{"compound": "underdense amorphous InGaZnO₄ of density 4.75 g/cm³", "system": "Zn atom (bonded to 4 O; 3.19 Å from the defect) at interstitial H (charge -1; as a hydroxyl; nearest metals In at 2.5 Å, Zn at 2.5 Å, In at 2.8 Å, Ga at 2.9 Å and In at 3.0 Å)", "method": "r2SCAN meta-GGA", "remark": "not checked against measurements; a learned potential made the glass; metals trap two of the electrons, and in HSE06 such forms are almost never as stable as charge +1; without the cell's charged background, about 0.2 eV higher per unit of positive charge; with the core hole its sign may differ", "initial-state Zn 1s core-level binding energy shift relative to the Zn average in the defect-free film [eV]": -0.38, "initial-state ΔBE(Zn 1s) vs. the same atom without the defect [eV]": -0.43}